Within PBEsol+D3, a 2D sheet of skippenite (Bi2Se2Te) (space group R-3m) (3 layers thick) is found to have an ionization energy of 5.49 eV.
Within GGA-PBEsol, BiBa2SbO4Cl2 (space group Amm2) is found to have a formation energy from the elements of -2.16 eV/atom.
ordered Sn0.5Ge0.5(001) (space group Pmma) (slab thickness 6.2 Å, H-passivated) was studied in GGA-PBE, where its theoretical smallest direct gap equals 0.697 eV.
Within HSE, CuHFCl (space group R3m) is found to have a theoretical smallest direct gap of 2.939 eV.
Within GGA-PBE, L12 Ti3Au(111) (13.9 Å thick layer) is found to have a D(E) averaged from about 0.2 eV below to about 0.2 eV above E_F of 1.684 states/eV per atom.
ordered InAs0.5P0.5 (space group P-4m2) was studied in GFN1-xTB (tight binding), where its Γ-point frequency of the computational cell's topmost phonon branch equals 326.4 cm-1 and its mixing energy relative to InP and InAs in the F-43m structure equals -25.58 meV/atom.
Within DFT-LDA, NiPd2Co(110) (space group Pmmm) (4.3 Å thick layer) is found to have a D(E) averaged from about 0.2 eV below to about 0.2 eV above E_F of 1.455 states/eV per atom, a spin polarization near the Fermi level of -75.93 % and a highest spin moment of any atom of 1.922 μB.
The point defect Mo_Ti in NbTiC2 (space group R-3m) (1/7 substitution) was studied in WC (remark: doubtful: it includes the strain energy of another functional's geometry), where its substitutional energy equals 1.91 eV.
Within GGA-PBE, NaKGe7(11-20) (space group P3m1) (9.4 Å thick layer) is found to have an ionization energy of 2.94 eV.
The point defect V_Te^{×} (next to 2 Bi and 1 Sb) in a sheet of BiSbSeTe2 (relative to the pure elements, supercell of 20 atoms) was studied in GGA-PBE, where its formation enthalpy equals 1.33 eV.
Fe2AlCo3 (space group P-3m1) was studied in EAM (force field), where its transverse acoustic velocity v_T in polycrystalline form equals 2.991 km/s and its Debye temperature Θ_D from the average sound velocity equals 437.4 K.
Within r²SCAN, Ta substituting for Zr in ZrSiC2 (space group P63mc) (1 in 8) is found to have a substitutional energy of 0.63 eV.
Hf2ZrNbO8 (space group Amm2) was studied in PW91 (remark: doubtful), where its D(E) averaged from about 0.4 eV below to about 0.4 eV above E_F equals 0.305 states/eV per atom.
Within GGA-PBEsol, a neutral Ti-on-Ba antisite (site 2 of 2) in Ba2SrTi3O9 (space group Pm) (30-atom cell) (remark: doubtful: the moment doesn't fit the electron count, so bands are partly filled on this k-mesh) is found to have a total magnetic moment per cell of 0.788 μB and a highest spin moment of any atom of 0.332 μB.
Within GGA-PBEsol, the point defect In_Cd in sphalerite-type cadmium selenide (1/16 substitution) is found to have a cell parameter a of 6.095 Å, an average of the 4 shortest interatomic distances from the doping site of 2.695 Å and a volume change per atom of 1.094 %.
WMoTe4 (space group Cm) was studied in r2SCAN+D3(BJ) (remark: doubtful), where its electron effective mass equals 0.53 mₑ.
Within GGA-PBE, Al4PAs3 (space group Cm) is found to have a cell parameter a of 13.30 Å, a unit-cell parameter b of 4.014 Å, a unit-cell parameter c of 6.947 Å, a crystal density of 3.306 g/cc, a mean nearest-neighbour distance of 2.434 Å and a ∠(a, c) of the conventional cell of 100.1 degrees.
Within GGA-PBEsol, a sheet of VSnSe4 (space group C2/m) (1 layer) (remark: doubtful) is found to have a spin polarization near the Fermi level of 59.02 %.
Within GGA-PBE, the point defect S_N (site 5 of 6) in Al2GaN3 (space group P3m1) (1/24 substitution) is found to have a substitutional energy of 3.59 eV.
The point defect V_Ti^{×} in ordered Hf0.5Ti0.5O2 (space group Pc) (relative to the pure elements, supercell of 24 atoms) was studied in SevenNet-0 (machine-learned potential) (remark: doubtful: it relaxed to a cell whose proportions differ from the given one's by over 8%), where its formation enthalpy equals 14.89 eV.
The (11-20) surface of Sr2N (space group R-3m) (9.6 Å film) was studied in GGA-PBEsol (remark: doubtful: it includes the strain energy of another functional's geometry), where its E_surf equals 0.64 J/m2.
B20 chromium monosilicide(001) (4.5 Å thick layer) was studied in GGA-PBEsol (remark: doubtful), where its WF equals 4.67 eV. Measurements on CrSi (P213) find a work function of 3.47 eV (298 K).
Within GGA-PBEsol, AlGaIn2S6 (space group R3) (remark: doubtful: it includes the strain energy of another functional's geometry) is found to have a formation energy from the elements of -0.68 eV/atom.
ordered AgAl0.25In0.75 (space group P-6m2) was studied in GGA-PBE, where its formation energy from the elements equals 0.03 eV/atom.